Calculations on TiPtGa2 (Cmcm) with r2SCAN yield an ε″ (interband, 3 eV) of 18 and an ε″ (interband, 5 eV) of 9.2. Calculations on Y2NiPd (Pmc21) with r2SCAN yield a PDOS(E_F) of yttrium 4d orbitals per eV per atom of Y of 0.88, a PDOS(E_F) of nickel 3d orbitals per eV per atom of Ni of 0.32 and a PDOS(E_F) of palladium 4d orbitals per eV per atom of Pd of 0.10.